Calculated properties

crystal  case  theory  remark  ΔE_B(Zn 1s, initial state) with respect to the pristine-film Zn average [eV]  Zn 1s binding energy shift in the initial-state approximation, relative to the same atom without the defect [eV]
a-GaZnO (Ga:Zn = 1:1)  Zn atom (bonded to 4 O; 2.44 Å from the defect) at an O vacancy holding one H (charge -1; as H on metal; the missing O was bonded to 1 Ga and 3 Zn; nearest metals Zn at 1.7 Å, Ga at 1.7 Å, Zn at 1.8 Å, Zn at 2.1 Å and Zn at 3.7 Å)  r²SCAN  not checked against measurements; a learned potential made the glass; it may ionize in a larger cell; metals trap two of the electrons; without the cell's charged background, about 0.2 eV higher per unit of positive charge; with the core hole its sign may differ  -0.26  -0.04
amorphous In-Ga-Zn oxide (In:Ga:Zn = 1:1:2)  Zn atom (with a share of the trapped electrons; neighbours O at 1.95, 2.02 and 2.10 Å; nearest metal In at 2.69 Å; 1.61 Å from the defect) at an O vacancy (charge 0; the missing O was bonded to 2 In and 2 Zn; nearest metals Zn at 1.6 Å, In at 1.9 Å, In at 2.4 Å, Zn at 2.6 Å and Ga at 3.3 Å)  r²SCAN  not checked against measurements; a learned potential made the glass; with the core hole its sign may differ  0.87  0.74
a-GaZnO (Ga:Zn = 1:5)  Zn atom (bonded to 4 O; 3.41 Å from the defect) at an O vacancy holding one H (charge +1; as H on metal; the missing O was bonded to 1 Ga and 3 Zn; nearest metals Zn at 1.7 Å, Zn at 2.1 Å, Zn at 2.2 Å, Ga at 3.0 Å and Zn at 3.4 Å)  r²SCAN  not checked against measurements; a learned potential made the glass; without the cell's charged background, about 0.2 eV higher per unit of positive charge; with the core hole its sign may differ  -0.36  -0.20
a-InZnO (In:Zn = 1:3)  Zn atom (bonded to 5 O; 3.32 Å from the defect) at an O vacancy holding one H (charge -1; as H on metal; the missing O was bonded to 1 In and 3 Zn; nearest metals In at 1.7 Å, Zn at 1.9 Å, Zn at 2.0 Å, Zn at 2.2 Å and Zn at 3.1 Å)  r²SCAN  not checked against measurements; a learned potential made the glass; it may ionize in a larger cell; metals trap two of the electrons, and in HSE06 such forms are almost never as stable as charge +1; without the cell's charged background, about 0.2 eV higher per unit of positive charge; with the core hole its sign may differ  -0.07  0.01